DFT results

Within r2SCAN+rVV10, the band of the rock of CH3 bonded to Si (mixed with the antisymmetric Si-C stretch of CH3 bonded to Si; the 3rd highest in wavenumber of 3 such; one mode per cell) at the reacting site after the step O-H* + SiMe3(OMe) → O-SiMe2(OMe)* + CH4 on α-cristobalite SiO2(101) with a single-silanol density of 4.9 nm⁻² (cell covering 1.6 square nanometres) (remark: the product may have lower forms; less sure, as it couples to atoms that were held) is found to have a relative contribution of the named vibration to the band of 55 %.